Simulation summary

Li$_3$MoO$_4$ in I$\bar{4}$2m by DFT-r2SCAN => crystal density 4.17 g cm⁻³, energy relative to competing phases 59 meV atom⁻¹, E$_{coh}$ 4.93 eV atom⁻¹